Simulation summary

LaSc3Te6 (C2/m), temperature: 300; derived from AMSET without the carriers' screening of phonons (r2SCAN's bands fitted to HSE06's, with spin-orbit coupling), and from the phonons' Boltzmann equation (r2SCAN); n-type zT_max at 900 K with κ<sub>lat</sub> extrapolated from 300 K 0.95
TlCuHfS<sub>3</sub> (Cmcm), temperature: 300; derived from AMSET without the carriers' screening of phonons (r2SCAN's bands fitted to HSE06's, with spin-orbit coupling), and from the phonons' Boltzmann equation (r2SCAN); n-type zT_max at 900 K with κ<sub>lat</sub> extrapolated from 300 K 1.70
Au<sub>3</sub>InO<sub>6</sub> (C2/m), temperature: 900, bands: hse06, carriers: electrons, doping: 19; derived from AMSET without the carriers' screening of phonons (r2SCAN's bands fitted to HSE06's, with spin-orbit coupling), and from the phonons' Boltzmann equation (r2SCAN); n-type zT_max at 900 K with κ<sub>lat</sub> extrapolated from 300 K 0.39
Se2S (P21/c), temperature: 900, bands: hse06, carriers: electrons, doping: 19; derived from AMSET without the carriers' screening of phonons (r2SCAN's bands fitted to HSE06's, with spin-orbit coupling), and from the phonons' Boltzmann equation (r2SCAN+rVV10); n-type zT_max at 900 K with κ<sub>lat</sub> extrapolated from 300 K 1.99
tetragonal scheelite BiVO<sub>4</sub> (I4<sub>1</sub>/a), temperature: 300; derived from AMSET without the carriers' screening of phonons (r2SCAN's bands fitted to HSE06's, with spin-orbit coupling), and from the phonons' Boltzmann equation (r2SCAN); n-type zT_max at 900 K with κ<sub>lat</sub> extrapolated from 300 K 0.43
Ag<sub>2</sub>ZnO<sub>2</sub> (P4<sub>1</sub>2<sub>1</sub>2), temperature: 900, bands: hse06, carriers: electrons, doping: 19; derived from AMSET without the carriers' screening of phonons (r2SCAN's bands fitted to HSE06's, with spin-orbit coupling), and from the phonons' Boltzmann equation (r2SCAN); n-type zT_max at 900 K with κ<sub>lat</sub> extrapolated from 300 K 0.43
Mo3Te2Se4 (C2/c), temperature: 300; derived from AMSET without the carriers' screening of phonons (r2SCAN's bands fitted to HSE06's, with spin-orbit coupling), and from the phonons' Boltzmann equation (r2SCAN+rVV10); n-type zT_max at 900 K with κ<sub>lat</sub> extrapolated from 300 K 0.79
Sc<sub>2</sub>Se<sub>3</sub> (Fddd), temperature: 300; derived from AMSET without the carriers' screening of phonons (r2SCAN's bands fitted to HSE06's, with spin-orbit coupling), and from the phonons' Boltzmann equation (r2SCAN); n-type zT_max at 900 K with κ<sub>lat</sub> extrapolated from 300 K 0.63
ZnSb2O4 (P42/mbc), temperature: 300; derived from AMSET without the carriers' screening of phonons (r2SCAN's bands fitted to HSE06's, with spin-orbit coupling), and from the phonons' Boltzmann equation (r2SCAN); n-type zT_max at 900 K with κ<sub>lat</sub> extrapolated from 300 K 0.42
TlScSe2 (R-3m), temperature: 300; derived from AMSET without the carriers' screening of phonons (r2SCAN's bands fitted to HSE06's, with spin-orbit coupling), and from the phonons' Boltzmann equation (r2SCAN); n-type zT_max at 900 K with κ<sub>lat</sub> extrapolated from 300 K 1.50
Sr<sub>3</sub>SnI<sub>2</sub> (Fddd); derived from AMSET without the carriers' screening of phonons (r2SCAN's bands fitted to HSE06's, with spin-orbit coupling), and from the phonons' Boltzmann equation (r2SCAN+rVV10); n-type zT_max at 900 K with κ<sub>lat</sub> extrapolated from 300 K 1.94
ordered W<sub>0.5</sub>Mo<sub>0.5</sub>O<sub>3</sub> (Pc), temperature: 300; derived from AMSET without the carriers' screening of phonons (r2SCAN's bands fitted to HSE06's, with spin-orbit coupling), and from the phonons' Boltzmann equation (r2SCAN); n-type zT_max at 900 K with κ<sub>lat</sub> extrapolated from 300 K 0.28
Cs<sub>2</sub>Zn<sub>3</sub>Se<sub>4</sub> (Ibam), temperature: 900, bands: hse06, carriers: electrons, doping: 19; derived from AMSET without the carriers' screening of phonons (r2SCAN's bands fitted to HSE06's, with spin-orbit coupling), and from the phonons' Boltzmann equation (r2SCAN); n-type zT_max at 900 K with κ<sub>lat</sub> extrapolated from 300 K 0.47
Te<sub>8</sub>S (C2), temperature: 300; derived from AMSET without the carriers' screening of phonons (r2SCAN's bands fitted to HSE06's, with spin-orbit coupling), and from the phonons' Boltzmann equation (r2SCAN+rVV10); n-type zT_max at 900 K with κ<sub>lat</sub> extrapolated from 300 K 2.02
TlBiS<sub>4</sub> (Pcca), temperature: 900, bands: hse06, carriers: electrons, doping: 19; derived from AMSET without the carriers' screening of phonons (r2SCAN's bands fitted to HSE06's, with spin-orbit coupling), and from the phonons' Boltzmann equation (r2SCAN+rVV10); n-type zT_max at 900 K with κ<sub>lat</sub> extrapolated from 300 K 1.26
MoSI (F-43m), temperature: 300; derived from AMSET without the carriers' screening of phonons (r2SCAN's bands fitted to HSE06's, with spin-orbit coupling), and from the phonons' Boltzmann equation (r2SCAN); n-type zT_max at 900 K with κ<sub>lat</sub> extrapolated from 300 K 1.16
MgPo (F-43m); derived from AMSET without the carriers' screening of phonons (r2SCAN's bands fitted to HSE06's, with spin-orbit coupling), and from the phonons' Boltzmann equation (r2SCAN+rVV10); n-type zT_max at 900 K with κ<sub>lat</sub> extrapolated from 300 K 0.2
RbBaYWO<sub>6</sub> (F-43m), temperature: 300; derived from AMSET without the carriers' screening of phonons (r2SCAN's bands fitted to HSE06's, with spin-orbit coupling), and from the phonons' Boltzmann equation (r2SCAN); n-type zT_max at 900 K with κ<sub>lat</sub> extrapolated from 300 K 0.6
In<sub>16</sub>O<sub>17</sub> (Amm2); derived from AMSET without the carriers' screening of phonons (r2SCAN's bands fitted to HSE06's, with spin-orbit coupling), and from the phonons' Boltzmann equation (r2SCAN); n-type zT_max at 900 K with κ<sub>lat</sub> extrapolated from 300 K 0.030
Tl<sub>4</sub>Ni<sub>3</sub>PdO<sub>14</sub> (R-3m), temperature: 300; derived from AMSET without the carriers' screening of phonons (r2SCAN's bands fitted to HSE06's, with spin-orbit coupling), and from the phonons' Boltzmann equation (r2SCAN+U); n-type zT_max at 900 K with κ<sub>lat</sub> extrapolated from 300 K 0.59
ordered Mg<sub>0.75</sub>Zn<sub>0.25</sub>O (Pm-3m); derived from AMSET without the carriers' screening of phonons (r2SCAN's bands fitted to HSE06's, with spin-orbit coupling), and from the phonons' Boltzmann equation (r2SCAN); n-type zT_max at 900 K with κ<sub>lat</sub> extrapolated from 300 K 0.030
CdAs<sub>2</sub> (I4<sub>1</sub>22), temperature: 300; derived from AMSET without the carriers' screening of phonons (r2SCAN's bands fitted to HSE06's, with spin-orbit coupling), and from the phonons' Boltzmann equation (r2SCAN+rVV10); n-type zT_max at 900 K with κ<sub>lat</sub> extrapolated from 300 K 1.02